Calculated properties

When YSc<sub>4</sub>Zn<sub>5</sub> (P4/mmm, tetragonal) is calculated with r2SCAN, the electric field gradient V<sub>zz</sub> at Y is -3.57 ×10²¹ V/m² and the EFG asymmetry parameter η at the Y site is 0.00.
We ran r2SCAN on Ti<sub>3</sub>Co<sub>2</sub>In (P4/mmm, tetragonal) and found that its electric field gradient V<sub>zz</sub> at Co is -0.31 ×10²¹ V/m², its EFG asymmetry parameter η at the Co site is 0.00, its abs(C<sub>Q</sub>) for Co is 3.17 MHz, its highest pure quadrupole resonance frequency of cobalt is 0.679 MHz, its electric field gradient V<sub>zz</sub> at In is -9.13 ×10²¹ V/m² and its EFG asymmetry parameter η at the In site is 0.00.
We ran r2SCAN on NiZn<sub>8</sub> (I4/mmm, tetragonal) and found that its electric field gradient V<sub>zz</sub> at Ni is 0.62 ×10²¹ V/m², its EFG asymmetry parameter η at the Ni site is 0.00, its abs(C<sub>Q</sub>) for Ni is 2.42 MHz and its highest pure quadrupole resonance frequency of nickel is 1.21 MHz.
When K<sub>2</sub>LiCdF<sub>6</sub> (Fm-3m, cubic) is calculated with r2SCAN, the electric field gradient V<sub>zz</sub> at K is 0.00 ×10²¹ V/m², the electric field gradient V<sub>zz</sub> at Li is 0.00 ×10²¹ V/m², the electric field gradient V<sub>zz</sub> at Cd is 0.00 ×10²¹ V/m², the electric field gradient V<sub>zz</sub> at F is 12.5 ×10²¹ V/m² and the EFG asymmetry parameter η at the F site is 0.00.
We ran r2SCAN on CsKPoO<sub>3</sub> (P-3m1, trigonal) and found that its electric field gradient V<sub>zz</sub> at O is 11.2 ×10²¹ V/m², its EFG asymmetry parameter η at the O site is 0.10, its abs(C<sub>Q</sub>) for O is 6.93 MHz and its highest pure quadrupole resonance frequency of oxygen is 2.08 MHz.
When In<sub>4</sub>GaSn (P4/mmm, tetragonal) is calculated with r2SCAN, the electric field gradient V<sub>zz</sub> at Ga is -0.74 ×10²¹ V/m², the EFG asymmetry parameter η at the Ga site is 0.00, the abs(C<sub>Q</sub>) for Ga is 3.04 MHz, the highest pure quadrupole resonance frequency of gallium is 1.52 MHz, the electric field gradient V<sub>zz</sub> at Sn is 1.61 ×10²¹ V/m² and the EFG asymmetry parameter η at the Sn site is 0.00.
We ran r2SCAN on VMo2S4 (C2/m) and found that its electric field gradient V<sub>zz</sub> at V is -1.44 ×10²¹ V/m², its EFG asymmetry parameter η at the V site is 0.21, its abs(C<sub>Q</sub>) for V is 1.82 MHz, its highest pure quadrupole resonance frequency of vanadium is 0.388 MHz, its electric field gradient V<sub>zz</sub> at Mo is 3.67 ×10²¹ V/m² and its EFG asymmetry parameter η at the Mo site is 0.24.
We ran r2SCAN on ordered In<sub>0.5</sub>Ga<sub>0.5</sub> (Pmmn, orthorhombic) and found that its electric field gradient V<sub>zz</sub> at In is -3.58 ×10²¹ V/m², its EFG asymmetry parameter η at the In site is 0.39, its abs(C<sub>Q</sub>) for In is 66.9 MHz, its highest pure quadrupole resonance frequency of indium is 11.0 MHz, its electric field gradient V<sub>zz</sub> at Ga is -2.11 ×10²¹ V/m² and its EFG asymmetry parameter η at the Ga site is 0.10.